Calculated properties

PET-OMat-S (machine-learned potential) predicts that ZrAlGe [Cmcm] has a bulk modulus K of 103 GPa.
PBEsol gives KAgO2 [Pmmm] (-2% biaxial strain in the (001) plane) a volume per atom of 15.1 Å^3/atom.
PBEsol gives Mg<sub>4</sub>GaPb [Imma] a near-Fermi-level density of states (DOS, window half-width ≈ 0.4 eV) of 0.352 states/eV per atom and a ΔE vs. P4/mmm order of -0.681 meV per atom.
LDA predicts that Cd4ZnS5 [I-4m2] (-2.4% biaxial strain in the (001) plane, other dimensions held) has a strain energy per atom of 13.45 meV per atom and a mean in-plane normal stress in the tension-positive convention of -3.962 GPa.